DFT results

compound	system	functional	remark	net Bader charge on the adsorbate [e]	work function change on adsorption [eV]	highest harmonic wavenumber of the adsorbate [cm-1]
SiO on Si-precovered Ru(0001) (15.7 Si/nm²)	1.02 nm² surface supercell	rev-vdW-DF2	the layer is metastable	-0.64	-0.01	684